First-principles data

Compound, Space group, Functional, Result
MgZr₂Ta, "Pmmm, no. 47", r²SCAN, interband ε_2 at 0.5 eV 39; interband ε_2 at 0.75 eV 40; interband ε_2 at 1 eV 36; interband ε_2 at 1.25 eV 33; interband ε_2 at 1.5 eV 31; interband ε_2 at 2 eV 22
CaAuZn₁₁, "C2/m, no. 12", r²SCAN, interband ε_2 at 3 eV 12; interband ε_2 at 5 eV 3.9
LaMnNi₃Al, "P6̄m2, no. 187", r²SCAN, interband ε_2 at 0.5 eV 81; interband ε_2 at 0.75 eV 48; interband ε_2 at 1 eV 35; interband ε_2 at 1.25 eV 24; interband ε_2 at 1.5 eV 23; interband ε_2 at 2 eV 18
6H-CaAlSi, -, r²SCAN, interband ε_2 at 0.5 eV 34; interband ε_2 at 0.75 eV 12; interband ε_2 at 1 eV 8.9; interband ε_2 at 1.25 eV 13; interband ε_2 at 1.5 eV 10; interband ε_2 at 2 eV 8.9
YFeCoB2, I-4m2, r²SCAN, interband ε_2 at 3 eV 8.3; interband ε_2 at 5 eV 8.8
CaNi2Si, R-3m, r²SCAN, interband ε_2 at 0.5 eV 4.8; interband ε_2 at 0.75 eV 2.8; interband ε_2 at 1 eV 3.4; interband ε_2 at 1.25 eV 7.3; interband ε_2 at 1.5 eV 13; interband ε_2 at 2 eV 9.1
Pt₃Bi₂S₂, "I2₁3, no. 199", r²SCAN, interband ε_2 at 3 eV 12; interband ε_2 at 5 eV 6.7
TiNi₉Sn₂, "P4/mmm, no. 123", r²SCAN, interband ε_2 at 0.5 eV 39; interband ε_2 at 0.75 eV 65; interband ε_2 at 1 eV 68; interband ε_2 at 1.25 eV 65; interband ε_2 at 1.5 eV 50; interband ε_2 at 2 eV 25
Ca2Sn2Bi3, C2/m, r²SCAN+rVV10, interband ε_2 at 3 eV 21; interband ε_2 at 5 eV 5.8
Fe₂CoAl, "Pmmm, no. 47", r²SCAN, interband ε_2 at 0.5 eV 43; interband ε_2 at 0.75 eV 39; interband ε_2 at 1 eV 29; interband ε_2 at 1.25 eV 25; interband ε_2 at 1.5 eV 23; interband ε_2 at 2 eV 16
Zr₄PTe₅, "C2/m, no. 12", r²SCAN+rVV10, interband ε_2 at 3 eV 8.3; interband ε_2 at 5 eV 9.4
Zr₄Ti₃Co₂, "C2/m, no. 12", r²SCAN, interband ε_2 at 0.5 eV 98; interband ε_2 at 0.75 eV 57; interband ε_2 at 1 eV 41; interband ε_2 at 1.25 eV 35; interband ε_2 at 1.5 eV 32; interband ε_2 at 2 eV 25